Computed values

Compound	Space group	Functional	Density of states at the Fermi energy [per eV per atom]
CsRbPo5	Cm	r²SCAN+rVV10	0.055
Ti₅Ga₆	Immm	r2SCAN	0.50
Y₆Sb₂TeSe₃	C2/m	r²SCAN+rVV10	0.35
La₂Cu₂Al	Immm	r2SCAN	1.00